Calculated properties

crystal	space group	system	theory	remark	result
C15 TaV2	Fd-3m	-	PBEsol+DMFT	-	largest lasting moment of a d shell in the paramagnet 0.213 μB; largest instantaneous moment of a d shell 1.868 μB; mass enhancement of the quasiparticles 1.164
Cu₃AlS₄	I4̄2m	+2.25% uniaxial strain along [001]	r2SCAN	without LO-TO splitting	highest zone-center phonon frequency 428 cm⁻¹
Sc₂AgGa	P4/mmm	-	r2SCAN+rVV10	doubtful	mean Fermi velocity 3.535 10⁵ m/s
VW	Cmmm	-	LDA	-	density of states within about 0.2 eV of the Fermi level 0.846 states/eV per atom; mean Fermi velocity 5.296 10⁵ m/s
Al₅As₄Sb	R3m	-	optB86b-vdW	-	hole mass (harmonic mean over directions) 0.275 m_e
SrRuTeO₆	P312	at 10 GPa	MACE-MPA-0 (machine-learned potential)	-	volume 13 Å³ per atom
Hf₃TiO₈	C2/m	-	vdW-DF	-	calculated band gap 2.4 eV
Cs₂SeCl₄Br₂	I4/mmm	-	HSE06	-	bulk modulus 9 GPa